HSE run on ordered CdSe₀.₇₅Te₀.₂₅ (Pm) finished: calculated widest gap near the Fermi level = 1.222 eV, calculated gap between filled and empty levels = 1.222 eV
HISS run on Nb₂Li₂Se₃S (P3m1), (11-20) surface, t_film = 3.4 Å (remark: doubtful: it includes the strain energy of another functional's geometry) finished: surface energy = 1.05 J/m²
LDA run on La₂H₅ (I4₁/amd), (110) surface, t_film = 9.7 Å finished: work function = 2.25 eV
MACE-MPA-0 (machine-learned potential) run on AlAgMg₂Se₄ (I-42m), (100) surface, t_film = 5.9 Å finished: surface energy = 0.66 J/m²
MS1 run on In₄LaSr₃ (P4/mmm) finished: calculated band gap = 0.00 eV
r2SCAN+SOC run on SnAuAg (F-43m), (110) surface, t_film = 11.3 Å finished: work function = 4.49 eV
HSE run on InMn (P4/mmm) finished: density of states within about 0.4 eV of the Fermi level = 0.329 states/eV per atom, spin polarisation near the Fermi level = -10.62 %, largest spin moment on one atom = 4.485 μB
GAM run on BiRh₂MgO₆ (R3), neutral vacancy on the rhodium sublattice (VRh) (site 1 of 2), 40-atom host supercell (remark: doubtful: the average over energy may be far from the value at the Fermi level itself, and can even change the other way) finished: density of states within about 0.4 eV of the Fermi level = 0.303 states/eV per atom
r²SCAN run on Al₅Ni₂Ta (I4/mmm), (100) surface, t_film = 9.8 Å finished: density of states within about 0.2 eV of the Fermi level = 0.325 states/eV per atom
r²SCAN run on Pd₂LaGeSb (Cmme), lead-for-germanium substitution (PbGe), substitution level 1/6 finished: density of states within about 0.4 eV of the Fermi level = 0.422 states/eV per atom
r2SCAN+D3(BJ) run on La₂Se₃ (P2₁/m), neutral vacancy on the selenium sublattice (VSe) (6-fold site), 30-site supercell, μ_Se at the Se-rich limit (remark: doubtful: a label or description may not fit the structure that was computed) finished: formation energy = 3.41 eV
HISS run on InZnNO (Pca2₁), (100) surface, t_film = 11.7 Å finished: electron affinity = 4.28 eV